DFT results

* Ga2Ge2O7 (P21/c, #14): r²SCAN density 4.99 g/cm³, energy above competing phases 63 meV/atom, cohesive energy 4.87 eV/atom
* ZrNbB4 (P6/mmm, #191): r²SCAN density 6.47 g/cm³, energy above competing phases -3 meV/atom, cohesive energy 7.04 eV/atom, states at Fermi level 0.23 per eV per atom
* AgCd5 (Cm, #8): r²SCAN density 9.13 g/cm³, energy above competing phases 10 meV/atom, states at Fermi level 0.21 per eV per atom
* CsCl-type MnHg (Pm-3m, #221): revTPSS density 12.40 g/cm³, states at Fermi level 0.52 per eV per atom
* RuP (P21/c): r²SCAN density 8.15 g/cm³, energy above competing phases -22 meV/atom, cohesive energy 5.47 eV/atom, states at Fermi level 0.26 per eV per atom; vs measured: RuP (Pnma): density = 8.194 g/cm³ (x-ray)
* SrCu2GeS4 (P3221, #154): r²SCAN density 4.17 g/cm³, energy above competing phases -9 meV/atom, cohesive energy 4.10 eV/atom; vs measured: SrCu2GeS4 (trigonal): density = 4.12 g/cm³ (calculated from X-ray cell)
* Ba4BiAsO (I4mm, #107): r²SCAN+rVV10 density 5.74 g/cm³, energy above competing phases -5 meV/atom, cohesive energy 4.25 eV/atom
* In3GaTi2O10 (P21): r²SCAN+U density 6.14 g/cm³, energy above competing phases 11 meV/atom
* Zr10NiSnSb4 (I422, #97): r²SCAN density 7.58 g/cm³, energy above competing phases 22 meV/atom, cohesive energy 5.37 eV/atom, states at Fermi level 0.67 per eV per atom
* Ti2ZnB2 (Cmmm): r²SCAN density 5.45 g/cm³, energy above competing phases 8 meV/atom, cohesive energy 5.42 eV/atom, states at Fermi level 0.28 per eV per atom
* ScTe2 (Immm, #71): r²SCAN+U+rVV10 density 6.15 g/cm³, energy above competing phases 56 meV/atom, states at Fermi level 0.28 per eV per atom
* Y2Ni2Sn (Immm, #71): GGA-PBEsol density 7.13 g/cm³, energy above competing phases 9 meV/atom, states at Fermi level 0.72 per eV per atom
* ScTa5C5 (C2/m, #12): r²SCAN density 12.64 g/cm³, energy above competing phases 28 meV/atom, cohesive energy 8.19 eV/atom, states at Fermi level 0.27 per eV per atom
* AuPS4 (P-1): rev-vdW-DF2 density 3.88 g/cm³, energy above competing phases -20 meV/atom
* delta-AuSn (P63/mmc, #194): LDA density 11.94 g/cm³, energy above competing phases -45 meV/atom, states at Fermi level 0.33 per eV per atom; vs measured: density = 11.74 g/cm³ (δ, NiAs type)
* NiGeO3 (R-3, #148): r²SCAN+U density 6.18 g/cm³, energy above competing phases 25 meV/atom
* Ba2Zn2Sb2O (P63/mmc, #194): r²SCAN density 5.95 g/cm³, energy above competing phases -58 meV/atom, cohesive energy 3.46 eV/atom
* Y3Hf2N4 (P-3m1, #164): rev-vdW-DF2 density 8.44 g/cm³, energy above competing phases 46 meV/atom, states at Fermi level 0.49 per eV per atom
* CuHg2Se3 (Imm2, #44): r²SCAN density 7.51 g/cm³, energy above competing phases 36 meV/atom, cohesive energy 2.27 eV/atom, states at Fermi level 0.49 per eV per atom
* LiNiSnO4 (Imma, #74): r²SCAN+U density 5.36 g/cm³, energy above competing phases 40 meV/atom
* Cu2GeTe3 (Imm2): r²SCAN density 6.01 g/cm³, energy above competing phases 12 meV/atom, cohesive energy 3.20 eV/atom, states at Fermi level 0.16 per eV per atom; vs measured: Cu2GeTe3 (phase not stated): density = 5.92 g/cm³
* In4SbSe3 (I4/mmm, #139): r²SCAN+rVV10 density 6.69 g/cm³, energy above competing phases 63 meV/atom, cohesive energy 3.16 eV/atom, states at Fermi level 0.34 per eV per atom
* ZrCuSiAs-type LaZnAsO: r²SCAN density 6.43 g/cm³, energy above competing phases -130 meV/atom, cohesive energy 4.86 eV/atom
* Hf9W4Se (P63/mmc, #194): r²SCAN density 14.13 g/cm³, energy above competing phases 6 meV/atom, cohesive energy 6.81 eV/atom, states at Fermi level 0.73 per eV per atom
* CaGe4O9 (C2, #5): r²SCAN density 4.63 g/cm³, energy above competing phases 35 meV/atom, cohesive energy 5.10 eV/atom; vs measured: CaGe4O9 (hexagonal): density = 4.61 g/cm³
* Dy3CuSiS7 (P63, #173): r²SCAN+rVV10 density 5.64 g/cm³, energy above competing phases -44 meV/atom; vs measured: density = 5.591 g/cm³ (hexagonal, calculated from X-ray cell)
* LiSb2Te4 (R-3m, #166): r²SCAN+rVV10 density 6.05 g/cm³, energy above competing phases 27 meV/atom, cohesive energy 2.78 eV/atom, states at Fermi level 0.37 per eV per atom
* CuCd2AlS4 (I-4): r²SCAN+rVV10 density 4.33 g/cm³, energy above competing phases 5 meV/atom, cohesive energy 3.72 eV/atom
* Ba3Ca2Si2N6 (C2/c, #15): r²SCAN density 4.69 g/cm³, energy above competing phases -35 meV/atom, cohesive energy 4.95 eV/atom
* Tl2TiO3 (Pnma, #62): r²SCAN+U density 7.18 g/cm³, energy above competing phases -46 meV/atom
* MgZn3O4 (P-43m, #215): r²SCAN density 5.00 g/cm³, energy above competing phases 37 meV/atom, cohesive energy 4.10 eV/atom
* PuPdSi3 (I4mm, #107): r²SCAN density 8.30 g/cm³, energy above competing phases 52 meV/atom, cohesive energy 4.86 eV/atom, states at Fermi level 0.83 per eV per atom